Simulation summary

Mn$_3$Sn (No. 139) | DFT (PBE) | density of states within about 0.2 eV of the Fermi energy: 0.604 states/eV per atom | Fermi velocity averaged over the Fermi surface: 2.623 10⁵ m/s | spin polarization around the Fermi energy: -67.21 % | largest on-site spin moment: 3.267 μB [measured: Mn3Sn (phase not stated): ordered moment = 3 μB (for Mn, approximate, non-collinear 120 degree order)]
IrAl$_2$ (No. 123), +0.5% uniaxial strain along [110] | RPBE | density of states within about 0.2 eV of the Fermi energy: 0.315 states/eV per atom | Fermi velocity averaged over the Fermi surface: 8.590 10⁵ m/s | ΔE vs. the undeformed cell: 0.140 meV atom⁻¹ | longitudinal stress in uniaxial tension (+) or compression (−): 0.473 GPa
PdNiGe2 (Pmn21), +1% uniaxial strain along [001] | DFT (LDA) | density of states within about 0.2 eV of the Fermi energy: 0.342 states/eV per atom
ordered PtGe$_{0.5}$Si$_{0.5}$ (No. 4), on the lattice of Co2GeSi | BLYP | density of states within about 0.2 eV of the Fermi energy: 0.254 states/eV per atom
TaNb2ZrN4 (R3m) | DFT (PBE) | density of states within about 0.2 eV of the Fermi energy: 0.425 states/eV per atom
TiOCl, atomically thin sheet, -2.4% biaxial strain in its plane | DFT (PBEsol) | density of states within about 0.2 eV of the Fermi energy: 0.465 states/eV per atom | ΔE vs. the undeformed cell: 13.09 meV atom⁻¹ | mean normal membrane stress (tension positive): -3.931 N/m
WC-type MoN (P-6m2), -1.5% biaxial strain in the (0001) plane | WC | density of states within about 0.2 eV of the Fermi energy: 0.525 states/eV per atom | Fermi velocity averaged over the Fermi surface: 6.586 10⁵ m/s
TaNbB2 (Amm2), +2% uniaxial strain along [100] | r²SCAN+rVV10 | density of states within about 0.2 eV of the Fermi energy: 0.204 states/eV per atom
MnFePd$_3$Ni$_3$ (No. 38) | DFT (PBEsol) | density of states within about 0.2 eV of the Fermi energy: 0.671 states/eV per atom | spin polarization around the Fermi energy: -44.67 % | largest on-site spin moment: 3.513 μB
B2 CaHg | MS2 | density of states within about 0.2 eV of the Fermi energy: 0.566 states/eV per atom | Fermi velocity averaged over the Fermi surface: 8.292 10⁵ m/s
Fe$_5$Ni$_3$ (No. 65), +2.4% biaxial strain in the (100) plane, other dimensions held | optB88-vdW | density of states within about 0.2 eV of the Fermi energy: 1.129 states/eV per atom | spin polarization around the Fermi energy: -7.73 % | largest on-site spin moment: 2.334 μB
NdZn2Si2 (I4/mmm) | DFT (r2SCAN) | density of states within about 0.2 eV of the Fermi energy: 0.824 states/eV per atom | spin polarization around the Fermi energy: 54.72 % | largest on-site spin moment: 2.960 μB
Ge$_3$C$_2$ (No. 44), at 4 GPa | r²SCAN+rVV10 | density of states within about 0.2 eV of the Fermi energy: 0.130 states/eV per atom
ZrPtSi2 (Pmn21) | DFT (PBEsol) | density of states within about 0.2 eV of the Fermi energy: 0.266 states/eV per atom
Ru$_5$Pt$_3$Ag$_2$ (No. 65), -3% uniaxial strain along [100] | DFT (PBE) | density of states within about 0.2 eV of the Fermi energy: 1.474 states/eV per atom | spin polarization around the Fermi energy: 0.54 % | largest on-site spin moment: 0.323 μB | ΔE vs. the undeformed cell: 9.445 meV atom⁻¹ | longitudinal stress in uniaxial tension (+) or compression (−): -6.486 GPa
Ti$_2$WMoSi$_4$ (No. 25), +3% biaxial strain in the (001) plane, other dimensions held | DFT (r2SCAN) | density of states within about 0.2 eV of the Fermi energy: 0.394 states/eV per atom
Rh$_5$Ni (No. 187) | DFT (PBEsol) | density of states within about 0.2 eV of the Fermi energy: 1.770 states/eV per atom
Sb (No. 194) | rev-vdW-DF2 | density of states within about 0.2 eV of the Fermi energy: 0.723 states/eV per atom | Fermi velocity averaged over the Fermi surface: 10.38 10⁵ m/s
fluorite-type NiSi$_2$ | DFT (r2SCAN) | density of states within about 0.2 eV of the Fermi energy: 0.276 states/eV per atom | Fermi velocity averaged over the Fermi surface: 6.867 10⁵ m/s
Ta$_2$Nb$_2$C$_2$TeS (No. 25), +1% uniaxial strain along [010] | DFT (PBE) | density of states within about 0.2 eV of the Fermi energy: 0.347 states/eV per atom | ΔE vs. the undeformed cell: 1.084 meV atom⁻¹ | longitudinal stress in uniaxial tension (+) or compression (−): 2.708 GPa
RhSe$_2$ (No. 164) | PBE+D3(BJ) | density of states within about 0.2 eV of the Fermi energy: 0.604 states/eV per atom | Fermi velocity averaged over the Fermi surface: 5.297 10⁵ m/s | energy relative to the pyrite phase: 56.73 meV atom⁻¹
NaGa$_4$ (No. 139), +0.5% uniaxial strain along [001] | DFT (LDA) | density of states within about 0.2 eV of the Fermi energy: 0.191 states/eV per atom | ΔE vs. the undeformed cell: 0.170 meV atom⁻¹ | longitudinal stress in uniaxial tension (+) or compression (−): 0.648 GPa
WTiS$_2$Se$_2$ (No. 156) | PBE+D3(BJ) (remark: doubtful) | density of states within about 0.2 eV of the Fermi energy: 0.198 states/eV per atom
Re2S3Se (P3m1), on the lattice of W2S3Se | DFT (PBE) | density of states within about 0.2 eV of the Fermi energy: 0.806 states/eV per atom | spin polarization around the Fermi energy: 7.77 % | largest on-site spin moment: 0.151 μB